α-cristobalite SiO2(101) with 4.9 single silanols per nm², reaction O-VOCl2* + H2O → O-VOCl(OH)* + HCl (co-reactant's ligand exchange; following O-H* + VOCl3 → O-VOCl2* + HCl; the grafted V is bonded to one O of the surface), 1.63 nm² cell by transition-state theory on ωB97M-V//r2SCAN+rVV10 (remark: r2SCAN+rVV10 missed its lab check on barriers; the products lie above the transition state) -> log10 of the reaction rate per free site in s⁻¹ from the gas at 1 Torr and 100 °C -0.3, log10 of the reaction rate per free site in s⁻¹ from the gas at 1 Torr and 200 °C -0.1, log10 of the reaction rate per free site in s⁻¹ from the gas at 1 Torr and 300 °C 0.1, log10 of the reaction rate per free site in s⁻¹ from the gas at 1 Torr and 400 °C 0.2, log10 of the rate constant in s⁻¹ from the adsorbed state at 100 °C 3.2, log10 of the rate constant in s⁻¹ from the adsorbed state at 200 °C 4.9
dissociative attachment of a free electron to SbOBr (gas phase, products SbO⁻ and Br) by PBE0-D3(BJ)//ωB97X-D3(BJ) (remark: not checked against measurements) -> thermodynamic threshold energy at 0 K 1.31 eV
gaseous ZrCl4(OMe2), name: tetrachloro(dimethyl ether)zirconium by ωB97X-D3(BJ) -> Hirshfeld partial charge on zirconium 0.57 e, least positive chlorine partial atomic charge (Hirshfeld) -0.21 e, maximum Hirshfeld partial charge among the Cl atoms -0.19 e, Hirshfeld charge on the dimethyl ether ligand 0.21 e
gaseous Co(EtCp)2, name: bis(ethylcyclopentadienyl)cobalt by binary-encounter-Bethe (BEB) theory on Hartree-Fock orbitals with an ωB97M-V threshold (remark: not checked against measurements; its ionization threshold is unsure; Hartree-Fock's electronic state may differ from DFT's) -> electron collisional ionisation rate coefficient in a Maxwellian plasma with kT_e = 2 eV 1.9e-15 m³/s, electron collisional ionisation rate coefficient in a Maxwellian plasma with kT_e = 3 eV 9.6e-15 m³/s, electron collisional ionisation rate coefficient in a Maxwellian plasma with kT_e = 5 eV 4.8e-14 m³/s, electron collisional ionisation rate coefficient in a Maxwellian plasma with kT_e = 10 eV 2.3e-13 m³/s
NiSi (space group Pnma, orthorhombic), vanadium incorporated on the silicon sublattice by RPBE (remark: it's magnetic in only some functionals) -> local magnetic moment of the V defect atom, positive when parallel to the cell's total moment 1.57 μ_B
rutile TiO₂ with 1 Ti replaced by Ba and 2 by Ta in a supercell of 8 formula units, stress-free Cm structure, most stable atomic arrangement found, ideal rutile cell setting (a ≤ b) by PBEsol on r2SCAN+rVV10 geometries (remark: not checked against measurements; the rutile cell is probably only metastable; the rutile cell is partly reconstructed) -> average Born effective charge of Ta along the a axis 6.07 e, ⟨Z*bb⟩ of Ta 6.07 e, average c-axis Born charge of tantalum 8.42 e, average Born effective charge of Ti along the a axis 4.77 e, ⟨Z*bb⟩ of Ti 4.77 e, average c-axis Born charge of titanium 5.63 e
Cu2O(100) with 5.6 bridging OH per nm² (a model of copper's native oxide), MoCl5 adsorbed on a full inhibitor layer of bis(dimethylamino)dimethylsilane (bound by SiMe2(NMe2)2 + H* → SiC4H12N* + C2H7N; 1.4 per nm²), less one molecule per cell,, 1.43 nm² cell, gas at 10 Pa by transition-state theory on optB88-vdW//r2SCAN+rVV10 (remark: not checked against measurements; with estimated vibrations) -> log10 of the equilibrium site occupancy (fraction of sites) by the intact molecule at 400 °C, neglecting reactions 0.0
Pt2Si (space group I4/mmm), randomly placed Si atoms on Pt sites, 6.1 per 100 lattice sites, or 9% of the Pt sites by r2SCAN on PBEsol geometries (remark: even the perfect host changes shape in PBEsol, so it may not keep this structure; many defects may have changed form on relaxing; a cell changed shape, which a film might not allow) -> g(EF), electronic density of states per atom at the Fermi level 0.33 states/(eV atom)
aqueous oxidation of the Si-Si bond of Si(OH)-Si across the dimer of a nine-atom cage cut from Si(100) and capped with H (a cluster model of silicon) by HO2⁻, 3 extra explicit H2O, [etchant] = 1 M, multistep oxidation pathway by B3LYP-D4/C-PCM (remark: this method missed its lab check) -> rise in G at 25 °C evaluated between the same two points as the ωB97M-V barrier 51.1 kJ/mol
amorphous InGaZnO4 of low density (5.24 g/cm³), O atom (bonded to 1 In, 1 Ga and 2 Zn; 2.67 Å from the defect) at interstitial H (charge -1; as H on metal; nearest metals Ga at 1.6 Å, In at 2.7 Å, Ga at 2.7 Å, Ga at 2.9 Å and Zn at 2.9 Å) by HSE06 on r2SCAN geometries (remark: such values missed their lab check; a learned potential made the glass; usually not the lowest form at this charge) -> ¹⁷O NMR quadrupolar coupling parameter C_Q -1.42 MHz
clean TiN(100), ordered monolayer of the thiol C11H24OS (R-SH → RS* + ½ H2, R = 11-hydroxyundecyl), areal density 3.2 nm⁻², 2-molecule supercell by optB88-vdW on rev-vdW-DF2 geometries (remark: not checked against measurements; noisy by about 0.05 eV) -> Φ_bare 3.19 eV
gas-phase ion-pair formation e⁻ + CF3CF=CHF → CF3CFCF⁺ (rearranged) + H⁻ + e⁻, parent molecule: (Z)-1,2,3,3,3-pentafluoropropene by PBE0-D3(BJ)//ωB97X-D3(BJ) (remark: not checked against measurements) -> thermodynamic threshold energy at 0 K 11.51 eV
Ru(0001), with a full layer of H in fcc hollows, surface Ru atom (bonded to 3 H and 9 Ru, and to S of the adsorbate; 0.1 Å above the adsorbate-free surface's top heavy atom; one of 3 alike) beside adsorbed atomic S, coverage 0.99 per nm² by r2SCAN on r2SCAN+rVV10 geometries -> ground-state Bader charge of Ru 0.23 e, final-state Bader charge of Ru, including the core-hole charge -0.09 e
beta-Ga2O3 (space group C2/m), As on O's site, on the O site with 3 Ga neighbours at a mean 1.87 Å, net spin 1 μB at charge +2 and 0 μB at charge +1, in a metastable form at charge +2 by r2SCAN (remark: one charge is never the lowest (negative U); the carrier changes its orbital on the way; the host also self-traps holes; from an extrapolated curve; such barriers missed their lab check, and real ones can be far lower) -> classical activation energy for hole capture at charge +1, from the CC diagram 0.04 eV
(010)-oriented YF₃ surface, reaction Y(acac)3* → Y vacancy + Y(acac)3(g) at a top Y atom (originally bonded to 8 F), simulation cell with a 1.66 nm² cross-section parallel to the surface by rev-vdW-DF2//r2SCAN+rVV10 (remark: not checked against measurements; a state may be metastable) -> energy to desorb the etch product 3.61 eV
Se + I system (two neutral atoms in free space), lowest state found, impact parameter b = 0, vs. Ecm by scalar-relativistic ωB97M-V (remark: not checked against measurements) -> distance of closest approach at 1000 eV 0.677 Å, distance of closest approach at 3000 eV 0.4762 Å